DFT results

Bi4Ni2Pd in C2/m by r2SCAN => plasma frequency 4.53 eV, root-mean-square Fermi velocity 6.29 ×10⁵ m/s, ρ0λ product 16.2 ×10⁻¹⁶ Ω m², minimum plasma energy ħω_p 3.21 eV, max. plasma freq. 5.44 eV, product of resistivity and electron mean free path along the most favourable axis 11.9 ×10⁻¹⁶ Ω m²
PdCuAg in I4mm by r2SCAN => volume per atom 14.5 Å^3/atom